| Formula | Symmetry | Case | Theory | Remark | Result |
|---|---|---|---|---|---|
| FeTe₂ | - | (010)-oriented film, around 9 angstroms thick, outermost tellurium swapped out for selenium | GGA-PBEsol | - | mean nearest-neighbor separation 2.433 Å; height difference Δz between the highest and lowest atoms 7.698 Å; substituent–host nearest-neighbor distance in the film 2.342 Å |
| LiMg2Sn | Cm | (010) surface, 4.9 Å film | LDA | - | mean nearest-neighbor separation 2.940 Å; film thickness measured between the outermost atomic centers 3.503 Å; closest atom–atom distance 2.889 Å |
| rammelsbergite (NiAs2) | Pnnm | (010) surface, 14.4 Å film | GGA-PBEsol | - | mean nearest-neighbor separation 2.310 Å; film thickness measured between the outermost atomic centers 13.05 Å; closest atom–atom distance 2.270 Å |
| perovskite BaZrS3 | Pnma | (100) surface, 14.2 Å film | r²SCAN | - | mean nearest-neighbor separation 2.597 Å; film thickness measured between the outermost atomic centers 13.42 Å; closest atom–atom distance 2.345 Å |
| Mo2S3Se | P21/m | sheet, 2 layers | rev-vdW-DF2 | - | mean nearest-neighbor separation 2.429 Å; height difference Δz between the highest and lowest atoms 9.587 Å; average interlayer spacing 6.393 Å |
| orthorhombic CoNi₂Al₃ | Cmmm | (100) surface, film 6.1 angstroms in thickness | GGA-PBEsol | - | mean nearest-neighbor separation 2.421 Å; film thickness measured between the outermost atomic centers 4.287 Å; closest atom–atom distance 2.367 Å |
| cubic LiAg₂Cd | Fm-3m | (110) surface, film 4.6 angstroms in thickness | GGA-PBEsol | - | mean nearest-neighbor separation 2.795 Å; film thickness measured between the outermost atomic centers 3.105 Å; closest atom–atom distance 2.788 Å |
| tetragonal Hf₃Ge₂ | P4/mbm | (100) surface, film 7.1 angstroms in thickness | GGA-PBEsol | - | mean nearest-neighbor separation 2.682 Å; film thickness measured between the outermost atomic centers 5.654 Å; closest atom–atom distance 2.602 Å |
| orthorhombic AuCuIn | Cmcm | (001) surface, film 11.3 angstroms in thickness | GGA-PBE | - | mean nearest-neighbor separation 2.760 Å; film thickness measured between the outermost atomic centers 9.430 Å; closest atom–atom distance 2.726 Å |
| ordered PtGe₀.₅Si₀.₅ | - | (100)-oriented film, t_film ≈ 8 Å, surface ∥ parent {110}_tet, Ti replacing the outermost Ge | GGA-PBE | - | mean nearest-neighbor separation 2.479 Å; height difference Δz between the highest and lowest atoms 5.063 Å; substituent–host nearest-neighbor distance in the film 2.456 Å |
| Ge₁₀SiCP₁₂ | - | ultrathin sheet | GGA-PBEsol | - | mean nearest-neighbor separation 2.247 Å; height difference Δz between the highest and lowest atoms 4.648 Å; unit cell dimension a 7.112 Å; b 10.63 Å; mean interatomic distance between silicon and its 4 nearest neighbouring atoms 2.349 Å; mean interatomic distance between carbon and its 4 nearest neighbouring atoms 1.959 Å |
| orthorhombic Au₂O₃ | Fdd2 | (010) surface, film 12.8 angstroms in thickness | r²SCAN | - | mean nearest-neighbor separation 1.978 Å; film thickness measured between the outermost atomic centers 11.67 Å; closest atom–atom distance 1.948 Å |
| Ni3Ga | Pm-3m | (111) surface, 8.3 Å film | GGA-PBE | - | mean nearest-neighbor separation 2.492 Å; film thickness measured between the outermost atomic centers 6.406 Å; closest atom–atom distance 2.481 Å |
| tetragonal SrPtGe₃ | I4mm | (100) surface, film 9.0 angstroms in thickness | GGA-PBEsol | - | mean nearest-neighbor separation 2.630 Å; film thickness measured between the outermost atomic centers 7.044 Å; closest atom–atom distance 2.423 Å |
| C11b Cr₂Al | - | (100) surface, film 7.3 angstroms in thickness | GGA-PBEsol | doubtful | mean nearest-neighbor separation 2.351 Å; film thickness measured between the outermost atomic centers 6.175 Å; closest atom–atom distance 2.180 Å |
| cubic CrFeCoZn | F-43m | (110) surface, film 6.1 angstroms in thickness | GGA-PBEsol | - | mean nearest-neighbor separation 2.377 Å; film thickness measured between the outermost atomic centers 4.482 Å; closest atom–atom distance 2.170 Å |
| rhombohedral Si₅CGe₄ | R3m | (11-20) surface, film 3.8 angstroms in thickness | GGA-PBEsol | - | mean nearest-neighbor separation 2.193 Å; film thickness measured between the outermost atomic centers 2.749 Å; closest atom–atom distance 1.830 Å |
| WGeSi | - | (100)-oriented film, around 8 angstroms thick, outermost germanium swapped out for titanium | GGA-PBE | - | mean nearest-neighbor separation 2.603 Å; height difference Δz between the highest and lowest atoms 6.743 Å; substituent–host nearest-neighbor distance in the film 2.662 Å |
| hexagonal ZrN | P6₃/mmc | (10-10) surface, film 5.5 angstroms in thickness | GGA-PBEsol | - | mean nearest-neighbor separation 2.185 Å; film thickness measured between the outermost atomic centers 4.043 Å; closest atom–atom distance 2.165 Å |
| TiP | P63/mmc | (11-20) surface, 8.6 Å film | GGA-PBEsol | - | mean nearest-neighbor separation 2.378 Å; film thickness measured between the outermost atomic centers 7.353 Å; closest atom–atom distance 2.316 Å |
| TaC | F-43m | (110) surface, 6.7 Å film | LDA | - | mean nearest-neighbor separation 2.013 Å; film thickness measured between the outermost atomic centers 5.132 Å; closest atom–atom distance 1.996 Å |
| monoclinic Au₃Cd₂ | C2/m | (001) surface, film 9.5 angstroms in thickness | GGA-PBEsol | - | mean nearest-neighbor separation 2.757 Å; film thickness measured between the outermost atomic centers 7.863 Å; closest atom–atom distance 2.726 Å |
| Re | P63/mmc | (10-11) surface, 8.7 Å film | GGA-PBE | - | mean nearest-neighbor separation 2.658 Å; film thickness measured between the outermost atomic centers 7.121 Å; closest atom–atom distance 2.603 Å |
| Nb2CN | P3m1 | (11-20) surface, 4.9 Å film | GGA-PBEsol | - | mean nearest-neighbor separation 1.994 Å; film thickness measured between the outermost atomic centers 3.463 Å; closest atom–atom distance 1.980 Å |